Task: estimate the r2SCAN+rVV10 result for a substrate-free GeO$_2$ film (tetragonal rutile, P42/mnm) with (101) orientation and 6 layers of cations (2×1 surface unit cell, area 46 Å², HCl adsorbed on both sides, 2 on each) (remark: not checked against measurements; sensitive to the arrangement of H; the k-mesh can miss a band edge).
Answer: ionization energy averaged over both surfaces 8.04 eV, electron affinity E$_{vac}$ − E$_C$ (avg. of both sides) 5.58 eV and calculated E$_{gap}$ (counting any surface states) 2.47 eV

Task: estimate the optB88-vdW//r2SCAN+rVV10 result for the reaction O-H* + Hf(NO3)4 → O-Hf(NO3)3* + HNO3 on native oxide of molybdenum, modeled as amorphous MoO$_3$ with 4.1 OH per nm² (1.46 nm² supercell) (remark: not checked against measurements; a structure isn't fully relaxed; one patch of a glass that a learned potential made).
Answer: ΔE$_r$ for non-interacting reactants going to non-interacting products -0.61 eV

Q: What does DFT (r2SCAN) give for N$_{\mathrm{i}}$ in alpha-quartz silica in P3$_2$21 (M$_{tot}$ = 1 μ_B at q = -2, M$_{tot}$ = 0 μ_B at q = -3, metastable state at q = -2) (remark: one charge is never the lowest (negative U); an unsure charge correction; one vibration describes it poorly; such barriers missed their lab check, and real ones can be far lower)?
A: The ΔE$_b$ for electron capture, q = -2 (classical, from potential energy curves along the configuration coordinate) is 0.04 eV and the electron capture barrier from Marcus theory (initial charge state -2) is 0.00 eV.

Task: estimate the harmonic transition-state theory on optB88-vdW//rev-vdW-DF2 result for the reaction CH2NH2* → CHNH2* + H* on Si-terminated tetragonal MoSi2(112) (remark: the same calculation in rev-vdW-DF2 missed its lab check on barriers).
Answer: lg(k$_{fwd}$/s⁻¹) at 200 °C -1.9, lg(k$_{fwd}$/s⁻¹) at 300 °C 0.6 and lg(k$_{fwd}$/s⁻¹) at 400 °C 2.4

Q: What does DFT (r2SCAN) give for an O atom (bonded to 1 Ga and 3 Zn; 3.43 Å from the defect) at an O vacancy holding one H (charge -1; as H on metal; the missing O was bonded to 3 In and 1 Ga; nearest metals Ga at 1.5 Å, Zn at 1.9 Å, Ga at 2.2 Å, Zn at 3.2 Å and Ga at 3.3 Å) in amorphous InGaZnO4 (remark: not checked against measurements; a learned potential made the glass; metals trap two of the electrons, and in HSE06 such forms are almost never as stable as charge +1; without the cell's charged background, about 0.2 eV higher per unit of positive charge; with the core hole its sign may differ)?
A: The ΔE$_B$(O 1s, initial state) with respect to the pristine-film O average is -0.30 eV and the initial-state O 1s core-level binding energy shift relative to the same atom in the defect-free structure is -0.26 eV.

Task: estimate the rev-vdW-DF2 result for the reaction NbH3Cp2(g) + 2 Si2H6(g) → NbSi2(s) + 2 cyclo[CH(SiH3)CHCHCHCH](g) + 9/2 H2(g) (remark: this method missed its lab check, putting depositions too far uphill).
Answer: electronic energy of reaction -1.07 eV, reaction Gibbs energy at 200 °C with all gaseous species at partial pressures of 1 bar -3.14 eV, reaction Gibbs energy at 300 °C with all gaseous species at partial pressures of 1 bar -3.54 eV and reaction Gibbs energy at 400 °C with all gaseous species at partial pressures of 1 bar -3.94 eV

Task: estimate the r2SCAN + spin-orbit coupling result for D03 LaMg$_3$ (relaxed using the r2SCAN functional).
Answer: ρ₀λ figure of merit in the constant-mean-free-path approximation 17.4 ×10⁻¹⁶ Ω m²

Q: What does B2GP-PLYP-D3(BJ)//ωB97X-D3(BJ) give for the gas-phase dissociation WF2Cl → WFCl + F (remark: not checked against measurements; a ground state's spin is unsure)?
A: The 0 K bond dissociation energy is 5.46 eV.

Task: estimate the DFT (r2SCAN) result for As on P's site in zinc-blende InP in F-43m (neutral).
Answer: distance of the arsenic atom from its nominal lattice position 0.00 angstrom

Q: What does ωB97M-V//ωB97X-D3(BJ) give for the gas-phase ion-pair formation e⁻ + InMe2(NH2) → InMe2⁺ + NH2⁻ + e⁻ (remark: not checked against measurements)?
A: The 0 K thermochemical threshold energy is 8.44 eV.

Q: What does transition-state theory on rev-vdW-DF2//r2SCAN+rVV10 give for the reaction C4H12NSi* + H2 → C4H13NSi + H* at a full inhibitor layer of bis(dimethylamino)dimethylsilane (bound by SiMe2(NMe2)2 + H* → SiC4H12N* + C2H7N; 3.1 per nm²) on amorphous Ta2O5 with 4.7 OH per nm² (1.27 nm² cell, gas at 10 Pa) (remark: r2SCAN+rVV10 missed its lab check on layers' densities and losses; from a constrained structure, not a true saddle; one patch of a glass that a learned potential made; the slab has a lower form; with estimated vibrations)?
A: The log10 k$_{fwd}$ (k$_{fwd}$ in s⁻¹, adsorbed reactant) at 250 °C is -13.7.

Q: What does RPBE ΔSCF on r2SCAN+rVV10 geometries give for a C atom (bonded to H and 2 C; C-C 1.39 Å; the lower in binding energy of 2 such; one of 2 alike) of gaseous trimethoxy(phenyl)silane (SiPh(OMe)3) (gas phase, single molecule)?
A: The C 1s core ionization energy (vacuum-level reference, calibrated using one measured peak) is 290.03 eV and the C 1s core-level shift with respect to C bound to 4 H atoms in gaseous CH$_4$ is -0.81 eV.

Q: What does ωB97X-D3(BJ) give for gaseous TaFCl2⁻ (doublet, anion of: dichlorofluorotantalum)?
A: The ZPE is 0.093 eV.

Task: estimate the PBEsol on r2SCAN geometries result for an interstitial Ru atom in phosphosilicate glass with P/Si ratio 1/8 (net charge +1, mean of the cells) (remark: not checked against measurements; the glass is a bond-switching model).
Answer: energy barrier to migrate 10 Å from the most stable site 0.97 eV

Task: estimate the a collision-limit estimate on ωB97M(2)//PBE0-D3(BJ) result for the gas-phase reaction [GaHMe2]2 → 2 GaHMe2 (remark: not checked against measurements).
Answer: log10 of an upper bound on the high-pressure rate constant in s⁻¹ at 200 °C 8.2, log10 of an upper bound on the high-pressure rate constant in s⁻¹ at 300 °C 10.1 and log10 of an upper bound on the high-pressure rate constant in s⁻¹ at 400 °C 11.4

Q: What does rev-vdW-DF2 give for the (112) surface of WSi2 in I4/mmm (outer planes as cut: W/Si/Si/W at depths of 0.0/0.7/1.3/2.0 Å, axes: 3.2 × 3.2 × 7.9 Å) (remark: not checked against measurements)?
A: The WF is 4.13 eV.
Experiment gives WSi2 (I4/mmm) a work function of 4.62 eV.